Computed values

[r2SCAN] tantalum diboride (P6/mmm, no. 191), substitutional Sb on the B site (remark: not checked against measurements; the ideal crystal is unstable in this method): Sb impurity formation energy, referenced to bulk Sb and bulk B = 10.61 eV
[PBEsol on HSE06 geometries] Si0.75Ge0.25(001) with a pseudomorphic Si overlayer, interstitial H (charge +1; 1.3 Å into the Si from the interface; nearest its centre are H at 0.0 Å, Si at 1.6 Å and Si at 1.6 Å) in a stack (remark: atoms' shifts narrowly missed their lab check; one small model of the interface): initial-state contribution to the defect-induced Si 2p binding-energy shift ΔEB, averaged over 2 atoms at a distance of 1.6 Å from the defect center = 0.86 eV, initial-state contribution to the defect-induced Si 2p binding-energy shift ΔEB, averaged over 2 atoms at a distance of 3.0 Å from the defect center = 0.32 eV, initial-state contribution to the defect-induced Si 2p binding-energy shift ΔEB, averaged over 4 atoms at a distance of 3.1 Å from the defect center = 0.32 eV, initial-state contribution to the defect-induced Si 2p binding-energy shift ΔEB, averaged over 4 atoms at a distance of 4.0 Å from the defect center = 0.27 eV, initial-state contribution to the defect-induced Ge 2p binding-energy shift ΔEB, averaged over 2 atoms at a distance of 4.0 Å from the defect center = 0.26 eV, initial-state contribution to the defect-induced Si 2p binding-energy shift ΔEB, averaged over 2 atoms at a distance of 4.1 Å from the defect center = 0.26 eV
[HSE06] interstitial H near the HfO2/GaN(0001) interface, interface 2: HfO2 on the (000-1) N-terminated face of GaN, site 2.4 Å into the GaN, bonded to 1 N at q = +1, to 3 Ga at q = -1 (remark: one site in one model): total spin magnetic moment (q = 0) = 1 Bohr magnetons, IAO charge of the H atom, charge state 0 = 0.05 e, Hirshfeld spin moment of the H atom carrying the most spin, charge state 0 = 0.32 Bohr magnetons
[r2SCAN+rVV10] Si0.5Ge0.5(100)-(2×1), with one H on each dimer atom, etch step (*Si)2(*SiH)Ge(OH) + H2O(g) + H2O(g) → (*Si)2Ge(OH)2 + *SiH2 + H2O(g) (H2O breaking the Ge-Si dimer bond, with a second H2O as the proton's relay), at the Ge that starts bonded to O at 1.81, Si at 2.40, Si at 2.41 and Si at 2.46 Å, whose 2.46 Å bond breaks, 1.22 nm² cell (remark: this method missed its lab check on barriers; a lower path may exist; one random arrangement of the alloy; the saddle may be that of another motion): intrinsic activation barrier (referenced to the adsorbed reactants) = 1.59 eV, ETS (relative to separated reactants) = 0.56 eV, reverse barrier height measured from the adsorbed product state = 1.25 eV
[HISS] a regular Al-O bond near the interface of Al2O3 on In-terminated InAs(001), 2.4 Å into the amorphous Al2O3 from interface 1, the upper cation-terminated (001) face of InAs against Al2O3, total charge 0, reaction: among the atoms of Al-O + H2, a step that breaks O-Al, O-Al, Al-O, Al-O, Al-O, Al-O and H-H and forms In-H, Al-O, Al-O, O-Al and O-H (remark: one path at one site in one model; a more direct path may be much lower; an end point may not be fully relaxed; HSE06 and r2SCAN have different tops; not checked against measurements): transition-state energy relative to the isolated neutral site and gas-phase H2 = 1.11 eV
[rev-vdW-DF2] F transfer from adsorbed SiFN(CH3)2 to the Ni/Si-terminated NiSi(010) surface (unit cell with b < a < c) to give SiN(CH3)2* and F*: Si-F bond length in the transition state (breaking bond) = 1.73 Å, magnitude of the TS imaginary frequency with the slab atoms held fixed = 74 cm-1, total net Bader charge of the adsorbed species in the TS geometry = 0.04 e, zero-point vibrational energy correction to the forward reaction barrier = -0.04 eV
[optB88-vdW//rev-vdW-DF2] Al(N(CH3)2)2 on Al-terminated NiAl(100) (remark: the same calculation in rev-vdW-DF2 missed its lab check): energy of formation from Al(s), CH4(g), NH3(g) and H2(g) = 0.56 eV
[r2SCAN] zirconia (P42/nmc, no. 137), cleavage fracture on (001) planes, tetragonal phase, oxygen-terminated faces on both sides of a cut between planes 0.56 Å apart (remark: not checked against measurements): relaxed W_sep (1×1 cell, total for the two surfaces) = 2.78 J/m^2, rigid decohesion energy (sum over both surfaces, no relaxation) = 3.11 J/m^2, ideal cleavage strength (rigid separation) = 24.6 GPa, opening displacement at peak traction = 0.45 Å, unrelaxed cleavage energy per broken bond = 0.63 eV
[harmonic transition-state theory on r2SCAN+rVV10//rev-vdW-DF2] N2H4* → 2 NH2* on NH-precovered Ir(211) (9.1 NH/nm²), lateral cell area: 1.09 nm² (remark: the same calculation in rev-vdW-DF2 missed its lab check on clean surfaces' barriers; the layer rearranges into a higher form than its reference, and a lower one may exist; the barrier may be too high, as the path starts above the reactants' lowest state; the saddle has no imaginary mode on a rigid slab; the barrier may be too low, as DFT didn't follow the whole path): 300 °C reverse rate constant per site at unit coverages, log10(k/s⁻¹) = -6.3
[r2SCAN molecular dynamics] fully CH3-terminated Si(111) surface, one impact of a neutral 25 eV Ar atom, normal incidence, aimed 0.1 Å from the highest Si atom, on a line passing 0.96 Å from H 2.3 Å above the top and 0.99 Å from H 2.3 Å above the top, slab at 0 K, depth measured below the host's highest atom, negative above it (remark: one trajectory, not a mean): change in potential energy ΔU at t = 112.8 fs = 15.31 eV, change in potential energy ΔU at t = 153.6 fs = 14.26 eV, change in potential energy ΔU at t = 194.1 fs = 13.35 eV, change in potential energy ΔU at t = 234.5 fs = 12.87 eV, change in potential energy ΔU at t = 275.1 fs = 10.81 eV, change in potential energy ΔU at t = 315.1 fs = 10.09 eV
[r2SCAN on r2SCAN+rVV10 geometries] AlN(0001) with a 3:4 ratio of adsorbed F to top-layer Al, intact adsorbed PH3, coverage = 1.00/nm2 (remark: the slab has an unscreened polarization field; a bond of the surface opens): change in the vacuum energy level from the adsorbate-free to the adsorbate-covered surface = 0.07 eV
[ωB97M-V/SMD//B3LYP-D4 with no outer waters] [Pb(C6H4O7)(H2O)]²⁻ dissolved in water, distorted seesaw, singlet, ligand bound by 1 alcohol O and 2 carboxyl O; ligand, in any protonation state: citrate: E_HOMO = -8.933 eV, E_LUMO (possibly a diffuse state) = 0.867 eV, continuum-model energy of solvation = -844.6 kJ/mol, total dipole moment (COM origin) = 23.78 D
[rev-vdW-DF2//r2SCAN+rVV10] H-precovered 4H-SiC(000-1) surface with bilayer steps, bare only where the reaction needs open sites, reaction Si2H6(g) → SiH3* + SiH3* (dissociative adsorption; SiH3 goes to the C atom and SiH3 to the Si atom) at an atom of a step's edge and the lower terrace's nearest (bare Si and bare C), lateral cell area of 2.62 nm² (remark: not checked against measurements): adsorption energy before reaction (negative if bound) = -0.32 eV, reaction energy relative to the separated reactants = -2.37 eV
[r2SCAN+rVV10] MoS2, 6 layers, AbA/CaC/BcB/CaC/AbA/BcB stacking, stacking written from the bottom layer up, anion sites capitalized (remark: not checked against measurements): site-averaged electrostatic potential difference φ_5 − φ_4 (layers indexed bottom to top) = -56.4 mV, Δne transferred upwards from layer 4 to layer 5 = 1.76 ×10¹² cm⁻², site-averaged electrostatic potential difference φ_6 − φ_5 (layers indexed bottom to top) = -62.3 mV, Δne transferred upwards from layer 5 to layer 6 = 1.77 ×10¹² cm⁻²
[r2SCAN+rVV10] hydroxylated α-Al2O3(0001) surface with 15.3 bridging OH groups per nm², surface O atom (bonded to H and 2 Al, and to Mg of the adsorbate; level with the adsorbate-free surface's top heavy atom; one of 3 alike) beside intact adsorbed Mg(EtCp)2, coverage = 0.73/nm2 (remark: partly dissociated, with a bond stretched by over 18%): r(O-H) = 0.97 Å, d_min(O–Al) = 1.86 Å, max. O-Al bond distance = 1.99 Å, r(O_surf–Mg_ads) = 2.10 Å
[rev-vdW-DF2] the reaction CH2CH2N(CH2)CH2* → CH2CHN(CH2)CH2* + H* on Al-terminated Ni2Al3(10-11) (remark: not checked against measurements): reaction energy E_rxn, non-interacting separate adsorbates = 0.09 eV